{"compound": "ordered RuP0.5As0.5(100) surface", "space_group": "No. 31", "system": "4.8 Å slab", "method": "DFT (PBE)", "DOS within ~0.2 eV of E_F [states/eV per atom]": 1.010}
{"compound": "TaGeC2", "space_group": "P63mc", "system": "(10-10) surface, 11.3 Å film", "method": "DFT-LDA", "DOS within ~0.2 eV of E_F [states/eV per atom]": 0.310}
{"compound": "Ba3Sr", "space_group": "Fm-3m", "system": "(110) surface, 6.8 Å film", "method": "DFT (PBE)", "DOS within ~0.2 eV of E_F [states/eV per atom]": 1.460}
{"compound": "bcc tantalum", "method": "rVV10", "DOS within ~0.2 eV of E_F [states/eV per atom]": 1.283, "average v_F [10⁵ m/s]": 6.187}
{"compound": "HfTaNbC3(010) surface", "space_group": "No. 44", "system": "4.5 Å slab", "method": "DFT (PBEsol)", "DOS within ~0.2 eV of E_F [states/eV per atom]": 0.388}
{"compound": "hcp cobalt(0001) surface", "system": "6.0 Å slab", "method": "DFT (PBE)", "DOS within ~0.2 eV of E_F [states/eV per atom]": 1.195, "spin polarisation in the vicinity of the Fermi level [%]": -74.75, "largest local magnetic moment (spin contribution) [μ_B]": 1.759}
{"compound": "ordered Sn0.5Ge0.5Se2", "space_group": "No. 10", "system": "two-dimensional (2D) nanosheet, 2L", "method": "rev-vdW-DF2", "remark": "doubtful", "DOS within ~0.2 eV of E_F [states/eV per atom]": 0.127}
{"compound": "TiVSi4(110) surface", "space_group": "No. 22", "system": "4.1 Å slab", "method": "DFT (PBE)", "DOS within ~0.2 eV of E_F [states/eV per atom]": 0.669}
{"compound": "Ti2TaW3", "space_group": "P3m1", "system": "(11-20) surface, 4.5 Å film", "method": "DFT-LDA", "DOS within ~0.2 eV of E_F [states/eV per atom]": 1.462}
{"compound": "nickel disilicide(111) surface", "space_group": "No. 225", "system": "6.3 Å slab", "method": "DFT (PBEsol)", "DOS within ~0.2 eV of E_F [states/eV per atom]": 0.443}
{"compound": "manganese phosphide", "system": "film with its surfaces parallel to the (100) planes, ~8 Å thick, outermost P replaced by Te", "method": "DFT-LDA", "DOS within ~0.2 eV of E_F [states/eV per atom]": 0.690, "spin polarisation in the vicinity of the Fermi level [%]": -34.06, "largest local magnetic moment (spin contribution) [μ_B]": 3.045}
{"compound": "Ni2AuSn", "space_group": "No. 63", "method": "vdW-DF-cx", "DOS within ~0.2 eV of E_F [states/eV per atom]": 0.540}
{"compound": "TiNbSi2(100) surface", "space_group": "No. 71", "system": "7.1 Å slab", "method": "DFT (PBE)", "DOS within ~0.2 eV of E_F [states/eV per atom]": 0.691}
{"compound": "MoReSe4", "space_group": "No. 8", "method": "DFT (PBE)", "DOS within ~0.2 eV of E_F [states/eV per atom]": 0.409}
{"compound": "HfSTe", "space_group": "No. 186", "system": "two-dimensional (2D) nanosheet, 2L", "method": "DFT (PBE)", "DOS within ~0.2 eV of E_F [states/eV per atom]": 0.303}
{"compound": "NiFe", "space_group": "No. 166", "experimental value": "Fe0.5Ni0.5 (alloy, Fm-3m): ordered moment = 2.54 μB (single crystal, for Fe, 300 K, disordered, neutron scattering)", "method": "DFT (PBEsol)", "DOS within ~0.2 eV of E_F [states/eV per atom]": 0.847, "average v_F [10⁵ m/s]": 3.674, "spin polarisation in the vicinity of the Fermi level [%]": -52.13, "largest local magnetic moment (spin contribution) [μ_B]": 2.483}
{"compound": "CsYAg8", "space_group": "C2/m", "system": "(010) surface, 4.7 Å film", "method": "DFT (PBE)", "DOS within ~0.2 eV of E_F [states/eV per atom]": 0.504}
{"compound": "TiNbC(11-20) surface", "space_group": "No. 156", "system": "7.6 Å slab", "method": "DFT (PBEsol)", "DOS within ~0.2 eV of E_F [states/eV per atom]": 0.818}
{"compound": "PtPdMg2(010) surface", "space_group": "No. 12", "system": "4.5 Å slab", "method": "DFT (PBE)", "DOS within ~0.2 eV of E_F [states/eV per atom]": 0.513}
{"compound": "2H-silver(0001) surface", "system": "9.7 Å slab", "method": "WC", "DOS within ~0.2 eV of E_F [states/eV per atom]": 0.310}
{"compound": "LiAg2Cd(110) surface", "space_group": "No. 225", "system": "6.9 Å slab", "method": "PBE+D3(BJ)", "remark": "doubtful", "DOS within ~0.2 eV of E_F [states/eV per atom]": 0.371}
{"compound": "Cr3GeN", "space_group": "P-421m", "method": "DFT (PBE)", "remark": "doubtful: the average over energy may be far from the value at the Fermi level itself, and can even change the other way", "DOS within ~0.2 eV of E_F [states/eV per atom]": 0.933}
{"compound": "PtNiGeSi(010) surface", "space_group": "No. 26", "system": "17.7 Å slab", "method": "DFT-LDA", "DOS within ~0.2 eV of E_F [states/eV per atom]": 0.394}
{"compound": "W3GeSi5", "space_group": "No. 44", "method": "DFT (PBE)", "remark": "doubtful", "DOS within ~0.2 eV of E_F [states/eV per atom]": 0.111}
{"compound": "Rb2PdAgF6(100) surface", "space_group": "No. 139", "system": "6.1 Å slab", "method": "DFT (PBEsol)", "DOS within ~0.2 eV of E_F [states/eV per atom]": 0.381}
{"compound": "PdNiGeSi(001) surface", "space_group": "No. 11", "system": "12.0 Å slab", "method": "DFT (PBEsol)", "DOS within ~0.2 eV of E_F [states/eV per atom]": 0.390}
{"compound": "MnP-type nickel monosilicide(001) surface", "space_group": "No. 62", "system": "13.7 Å slab", "method": "DFT-LDA", "DOS within ~0.2 eV of E_F [states/eV per atom]": 0.375}
{"compound": "Ti4C3N", "space_group": "R-3m", "method": "DFT (PBE)", "DOS within ~0.2 eV of E_F [states/eV per atom]": 0.209}
{"compound": "ZrTa2C3(001) surface", "space_group": "No. 139", "system": "20.3 Å slab", "method": "DFT-LDA", "DOS within ~0.2 eV of E_F [states/eV per atom]": 0.340}
{"compound": "sodium iron arsenide(100) surface", "space_group": "No. 129", "system": "5.9 Å slab", "method": "DFT (PBE)", "DOS within ~0.2 eV of E_F [states/eV per atom]": 0.816, "spin polarisation in the vicinity of the Fermi level [%]": -9.21, "largest local magnetic moment (spin contribution) [μ_B]": 1.948}
{"compound": "In2AlNSb2(100) surface", "space_group": "No. 119", "system": "4.1 Å slab", "method": "DFT (PBEsol)", "DOS within ~0.2 eV of E_F [states/eV per atom]": 0.146}
{"compound": "CsCl-type MgRh(110) surface", "space_group": "No. 221", "system": "6.6 Å slab", "method": "DFT (PBE)", "DOS within ~0.2 eV of E_F [states/eV per atom]": 0.948}